DFT results

When FeRu (P4/mmm) is calculated with PBEsol (remark: doubtful), the lattice constant a is 2.570 Å, the lattice constant c is 3.547 Å, the density is 11.13 g/cm³, the mean distance to the nearest neighbour is 2.539 Å and the shortest distance between two atoms is 2.539 Å.
We ran PBE on Lu4Ag2LiCuS8 (Cm) and found that its calculated band gap is 1.77 eV.
When Ga substituting for Si in MnP-type PdSi (Pnma) (6.25% Ga) is calculated with PBE, the lattice constant a is 5.651 Å, the lattice constant b is 3.439 Å, the lattice constant c is 6.217 Å, the mean distance from the doped site to its 8 nearest neighbours is 2.649 Å and the change in volume per atom is 0.389 %.
When a neutral Ti-on-Zr antisite defect in ordered Zr0.25Ti0.75Si (Pm) (32 atoms/cell) is calculated with PBE, the mean outward shift of the defect site's first shell of neighbours is -0.050 Å and the largest shift of a host atom is 0.074 Å.